Compound; Symmetry; System; Method; Remark; Defect formation energy [eV]
Ta2ReS5Se; #8; S(i) (q = 0) defect, 36-atom supercell, referenced to the pure elements; optB88-vdW; doubtful: it includes the strain energy of another functional's geometry; 2.41
Sc3Zr3FeBi2; #189; Va(Sc) (q = 0) defect, 27-atom supercell, referenced to the pure elements; HSE06; doubtful: it includes the strain energy of another functional's geometry; 1.31
Mg4Ta3TiN8; #166; Va(Mg) (q = 0) defect (site 1 of 2), 32-atom supercell, referenced to the pure elements; SCAN+rVV10; doubtful: it includes the strain energy of another functional's geometry; 2.03
Zr6RhSb2; #157; Rh(Sb) (q = 0) defect, 27-atom supercell, referenced to the pure elements; PET-OMAD-S (machine-learned potential); -; 1.62
Sc4As3Se; #65; Va(As) (q = 0) defect (site 2 of 2), 32-atom supercell, referenced to the pure elements; SG4; doubtful: it includes the strain energy of another functional's geometry; 3.32
ordered Ga0.8Al0.2As0.4Sb0.6; #8; Va(Sb) (q = 0) defect (next to 4 Ga), 30-atom supercell, referenced to the pure elements; r²SCAN; -; 3.26
BaAg3Te3; R-3; neutral Ba vacancy, 28-atom cell, from the pure elements; PET-OMat-S (machine-learned potential); -; 4.42
Hf5VC2N4; #156; Va(N) (q = 0) defect (site 4 of 4), 48-atom supercell, referenced to the pure elements; SevenNet-0 (machine-learned potential); -; 1.81
YSc4; #12; Sc(Y) (q = 0) defect, Y-rich environment, 30 atoms per supercell; PBEsol; -; -0.11
Mg2Au9Ag; P4/mmm; neutral Ag interstitial, 48-atom cell, from the pure elements; LDA; doubtful: it includes the strain energy of another functional's geometry; 2.59
ordered Sn0.1Ge0.3Si0.6; #119; Va(Ge) (q = 0) defect (site 1 of 2), 30-atom supercell, referenced to the pure elements; HSE06; doubtful: it includes the strain energy of another functional's geometry; 4.28
AgCuAl6; Fm-3m; neutral Cu vacancy, 32-atom cell, from the pure elements; HSE06; doubtful: it includes the strain energy of another functional's geometry; 0.73